Computed values

PET-MAD-S 1.6 (machine-learned potential) predicts that Cs2BaSnI6 [P4/m] (-0.5% biaxial strain in the (001) plane) has a strain-induced change in total energy of 0.237 meV atom⁻¹ and a mean in-plane normal stress in the tension-positive convention of -0.148 GPa.

DFT-LDA gives tetragonal Zn5S4Te [I-4m2] (-4.5% biaxial strain in the (001) plane, other dimensions held) a strain-induced change in total energy of 50.86 meV atom⁻¹ and a mean in-plane normal stress in the tension-positive convention of -9.629 GPa.